First-principles data

| formula | symmetry | case | method | remark | result | lab value |
|---|---|---|---|---|---|---|
| TaWO5 | #38 | - | PBEsol | - | heat of formation -2.45 eV/atom | - |
| CaInNH2 | #187 | - | WC | - | calculated E_g^dir 0.574 eV | - |
| Cd2Mg3O5 | I-4m2 | - | r2SCAN | doubtful: it includes the strain energy of another functional's geometry | heat of formation -2.19 eV/atom | - |
| Cu3Au-type Ni3In | - | - | PBEsol | - | mean atomic volume 12.5 Å3/atom | - |
| TiSiC2 | #160 | - | MACE-MPA-0 (machine-learned potential) | - | mean atomic volume 11.8 Å3/atom | - |
| LuGe2TaO6 | #123 | - | PBE | doubtful: it includes the strain energy of another functional's geometry | heat of formation -1.94 eV/atom | - |
| CaAs2O6 | P-31m | - | HSE06@PBE | - | calculated E_gap 5.03 eV | - |
| HfNbWC3 | #156 | fixed TaNbWC3 cell | r2SCAN | - | DOS within ~0.2 eV of E_F 0.329 states/eV per atom | - |
| WMoS3Se | - | freestanding sheet, in-plane uniaxial ε = -0.8%, ⊥ shortest lattice translation | GFN1-xTB (tight binding) | - | CBM effective mass 0.55 mₑ | - |
| CuIn2 | P-3m1 | - | PET-MAD-S 1.6 (machine-learned potential) | - | mean atomic volume 20.3 Å3/atom | - |
| Hf2S3Se | #156 | - | B3LYP | - | calculated E_g^dir 2.585 eV | - |
| monoclinic WO3 | #14 | under biaxial strain of +2% in the (001) plane | PET-OMat-S (machine-learned potential) | doubtful | energy difference ΔE with respect to the unstrained lattice 13.21 meV/atom; average of the two in-plane principal stresses (tension taken as positive) 6.378 GPa | - |
| NaMoC3 | Pm-3m | - | PET-MAD-S 1.6 (machine-learned potential) | - | minimum optical phonon frequency ω_min at the Γ point (imaginary modes negative) 134.0 cm⁻¹ | - |
| willemite-II Si3N4 | - | - | HSE06@PBE | - | calculated E_g^dir 5.736 eV | Si3N4 (c (cubic), Fd-3m): band gap = 4.8 eV |
| Ge3Si7 | R3m | +2% biaxial strain in the (0001) plane | PET-OMAD-S (machine-learned potential) | - | mean atomic volume 21.4 Å3/atom | - |
| Hf4CN3 | #65 | under biaxial strain of -1% in the (001) plane | PET-MAD-S 1.6 (machine-learned potential) | - | energy difference ΔE with respect to the unstrained lattice 3.453 meV/atom; average of the two in-plane principal stresses (tension taken as positive) -4.728 GPa | - |
| Y2GaVO7 | #8 | -2.25% uniaxial strain parallel to [010] | PBEsol | doubtful | harmonic mean of the directional hole effective masses 4.259 mₑ | - |
| TiO2 | #137 | - | PBEsol | - | calculated E_gap 2.51 eV | TiO2 (anatase, I41/amd): band gap = 3.2 eV |
| ScGaO3 | #155 | - | PBEsol | - | CBM effective mass 0.44 mₑ | - |
| Y3Sc2GaN6 | P3m1 | +1.6% biaxial strain in the (11-20) plane | PW91 | - | harmonic mean of the directional hole effective masses 0.671 mₑ | - |
| wurtzite SiGe | #186 | under biaxial strain of +1% in the (0001) plane | PET-OMat-S (machine-learned potential) | - | minimum optical phonon frequency ω_min at the Γ point (imaginary modes negative) 72.07 cm⁻¹ | - |
| Pt3TeSSe4 | - | freestanding sheet | PBE | doubtful | E_vac − E_CBM 4.61 eV | - |
| Mg3Zr2O7 | Cmc21 | - | HSEsol | - | calculated E_gap 5.99 eV | - |
| HfZr3S8 | #111 | - | SevenNet-0 (machine-learned potential) | - | minimum optical phonon frequency ω_min at the Γ point (imaginary modes negative) 73.31 cm⁻¹ | - |
| TiTa | #65 | +2.4% uniaxial strain parallel to [100] | EAM (force field) | - | energy difference ΔE with respect to the unstrained lattice 2.239 meV/atom; uniaxial stress (+ tensile, − compressive) 1.732 GPa | - |
| CdHgS2 | #115 | - | Stillinger-Weber (force field) | without LO-TO splitting | highest Γ-point phonon frequency 368 cm⁻¹ | - |
| SnGeSe2 | Cm | - | PET-OMat-S (machine-learned potential) | - | heat of formation -0.33 eV/atom | - |
| SnSi7 | I-42m | - | LDA | - | mean atomic volume 21.4 Å3/atom | - |
| InSb2AlN4 | #115 | - | r2SCAN | - | mean atomic volume 15.5 Å3/atom | - |
| Ti3CN2 | #71 | - | LAK | doubtful: it includes the strain energy of another functional's geometry | heat of formation -1.57 eV/atom | - |
| Ti2Si3C5 | #156 | under 20 GPa pressure | r2SCAN | - | calculated E_g^dir 1.336 eV | - |
| MoCo2Al | #123 | - | EAM (force field) | doubtful: it relaxed to a cell whose proportions differ from the given one's by over 8% | second-order elastic constant C44 68.77 GPa; Poisson's ratio (Hill) 0.345; aggregate compressional wave velocity V_P 4.641 km/s; v_t (polycrystal) 2.255 km/s; Debye temperature derived from elastic moduli 315.9 K | - |